Computed values

L21 Cu2TiIn by r²SCAN → ω_p 4.53 eV, rms band velocity at the Fermi level 5.14 ×10⁵ m/s, interconnect figure of merit ρλ 12.4 ×10⁻¹⁶ Ω m²
hexagonal AcReH9 (space group P63/mmc) by r²SCAN → ω_p 2.03 eV, rms band velocity at the Fermi level 3.35 ×10⁵ m/s, interconnect figure of merit ρλ 40.6 ×10⁻¹⁶ Ω m², lowest free-carrier plasma energy 0.75 eV, maximum plasma energy ħω_p 3.35 eV, product of bulk resistivity and mean free path (ρ_0λ) along the optimal axis 14.9 ×10⁻¹⁶ Ω m²